Calculations on an O atom (bonded to 1 Ga and 3 Zn; 2.98 Å from the defect) at an O vacancy (charge 0; the missing O was bonded to 1 Ga and 3 Zn; nearest metals Ga at 1.4 Å, Zn at 1.7 Å, Zn at 1.7 Å, Zn at 2.3 Å and Zn at 3.3 Å) in In-Ga-Zn oxide (amorphous, 1:1:2 metal atomic ratio) with HSE06 on r2SCAN geometries (remark: such values missed their lab check; a learned potential made the glass) yield a ¹⁷O quadrupolar coupling constant C_Q of -2.59 MHz. With DFT (r2SCAN), we obtain for an O atom (bonded to 2 In and 2 Zn; to 1 In and 3 Zn without the defect; 2.92 Å from the defect) at interstitial H (charge -1; as a hydroxyl; nearest metals In at 2.5 Å, In at 2.6 Å, Zn at 2.6 Å, Zn at 2.7 Å and Zn at 2.7 Å) in In-Ga-Zn oxide (amorphous, 3:1:2 metal atomic ratio) (remark: such values missed their lab check; a learned potential made the glass; metals trap two of the electrons, and in HSE06 such forms are almost never as stable as charge +1; includes a lasting rearrangement of the glass) a ¹⁷O quadrupolar coupling constant C_Q of -3.79 MHz and a quadrupole asymmetry parameter η of 0.62. With LAK on r2SCAN geometries, we obtain for an O atom (bonded to 3 In; 3.41 Å from the defect) at interstitial H (charge +1; as a hydroxyl; nearest metals Zn at 2.4 Å, Ga at 2.5 Å, Ga at 2.5 Å, In at 2.7 Å and In at 2.8 Å) in In-Ga-Zn oxide (amorphous, 1:4:1 metal atomic ratio) (remark: such values missed their lab check; a learned potential made the glass) a ¹⁷O quadrupolar coupling constant C_Q of 3.87 MHz. Calculations on an O atom (bonded to 1 In and 3 Zn; 3.98 Å from the defect) at interstitial H (charge -1; as H on metal; nearest metals Zn at 1.7 Å, Zn at 1.8 Å, In at 2.9 Å, Zn at 3.0 Å and Zn at 3.2 Å) in a-InZnO (In:Zn = 1:2) with DFT (r2SCAN) (remark: such values missed their lab check; a learned potential made the glass; usually not the lowest form at this charge; the sign means little, as η is near 1) yield a ¹⁷O quadrupolar coupling constant C_Q of 1.32 MHz and a quadrupole asymmetry parameter η of 0.99. Calculations on an O atom (bonded to 4 In; 2.79 Å from the defect) at an O vacancy (charge 0; the missing O was bonded to 4 In; nearest metals In at 1.7 Å, In at 2.0 Å, In at 2.3 Å, In at 2.7 Å and In at 3.4 Å) in amorphous form of In2O3 with DFT (r2SCAN) (remark: such values missed their lab check; a learned potential made the glass) yield a ¹⁷O quadrupolar coupling constant C_Q of -1.18 MHz and a quadrupole asymmetry parameter η of 0.65. Calculations on an O atom (bonded to 2 In and 1 Ga; 2.71 Å from the defect) at an O vacancy holding one H (charge +1; as H on metal; the missing O was bonded to 2 Ga and 1 Zn; nearest metals Ga at 1.8 Å, Ga at 1.9 Å, Zn at 2.2 Å, Ga at 2.9 Å and Zn at 3.4 Å) in In-Ga-Zn oxide (amorphous, 1:3:2 metal atomic ratio) with HSE06 on r2SCAN geometries (remark: such values missed their lab check; a learned potential made the glass; the sign means little, as η is near 1) yield a ¹⁷O quadrupolar coupling constant C_Q of 4.03 MHz. Calculations on an O atom (bonded to 1 In and 3 Zn; to 1 In and 4 Zn without the defect; 3.19 Å from the defect) at an O vacancy holding two H (charge 0; as two H on metals; the missing O was bonded to 1 In and 3 Zn; nearest metals In at 2.0 Å, Zn at 2.1 Å, Zn at 2.1 Å, Zn at 2.3 Å and In at 3.3 Å) in a-InZnO (In:Zn = 1:3) with LAK on r2SCAN geometries (remark: such values missed their lab check; a learned potential made the glass) yield a ¹⁷O quadrupolar coupling constant C_Q of 2.71 MHz. Calculations on an O atom (bonded to 1 In and 3 Zn; 2.59 Å from the defect) at an O vacancy with one H 3.3 Å away (charge -1; as H on metal; the missing O was bonded to 2 In and 2 Zn; the metals nearest to the vacant site are In at 1.6 Å, Zn at 1.8 Å, Zn at 2.0 Å, Zn at 2.3 Å and Zn at 3.6 Å) in amorphous In-Ga-Zn oxide (In:Ga:Zn = 5:1:6) with DFT (r2SCAN) (remark: such values missed their lab check; a learned potential made the glass; it may ionize in a larger cell; metals trap two of the electrons, and in HSE06 such forms are almost never as stable as charge +1) yield a ¹⁷O quadrupolar coupling constant C_Q of 2.42 MHz and a quadrupole asymmetry parameter η of 0.40. With DFT (r2SCAN), we obtain for an O atom (neighbours Ga at 1.86 Å (which has 4 O), Ga at 1.87 Å (5 O), Zn at 2.13 Å (4 O), In at 2.57 Å (7 O); 2.49 Å from the defect) at interstitial H (charge -1; as H on metal; nearest metals Zn at 1.7 Å, Ga at 1.9 Å, Zn at 2.4 Å, Ga at 2.5 Å and In at 3.4 Å) in In-Ga-Zn oxide (amorphous, 1:2:1 metal atomic ratio) (remark: such values missed their lab check; a learned potential made the glass; usually not the lowest form at this charge) a ¹⁷O quadrupolar coupling constant C_Q of 2.81 MHz and a quadrupole asymmetry parameter η of 0.75. Calculations on an O atom (bonded to 2 In and 2 Ga; 3.55 Å from the defect) at an O vacancy (charge +2; the missing O was bonded to 1 In, 2 Ga and 1 Zn; nearest metals In at 2.0 Å, Ga at 2.0 Å, Zn at 2.2 Å, Ga at 2.4 Å and Ga at 3.4 Å) in In-Ga-Zn oxide (amorphous, 2:3:1 metal atomic ratio) with HSE06 on r2SCAN geometries (remark: such values missed their lab check; a learned potential made the glass; includes a lasting rearrangement of the glass) yield a ¹⁷O quadrupolar coupling constant C_Q of 2.15 MHz. Calculations on an O atom (bonded to 4 Zn; 3.22 Å from the defect) at an O vacancy holding one H (charge +1; as H on metal; the missing O was bonded to 4 Zn; nearest metals Zn at 1.9 Å, Zn at 2.0 Å, Zn at 2.1 Å, Zn at 2.1 Å and Zn at 3.5 Å) in a-InZnO (In:Zn = 1:5) with LAK on r2SCAN geometries (remark: such values missed their lab check; a learned potential made the glass) yield a ¹⁷O quadrupolar coupling constant C_Q of 1.24 MHz. Calculations on an O atom (bonded to 3 In and 1 Zn; 3.14 Å from the defect) at an O vacancy with one H 2.7 Å away (charge -1; as H on metal; the missing O was bonded to 3 In and 1 Zn; the metals nearest to the vacant site are In at 1.5 Å, In at 2.1 Å, Zn at 2.2 Å, In at 2.4 Å and In at 3.7 Å) in a-InZnO (In:Zn = 2:1) with LAK on r2SCAN geometries (remark: such values missed their lab check; a learned potential made the glass; it may ionize in a larger cell; metals trap two of the electrons, and in HSE06 such forms are almost never as stable as charge +1; the sign means little, as η is near 1) yield a ¹⁷O quadrupolar coupling constant C_Q of -2.17 MHz.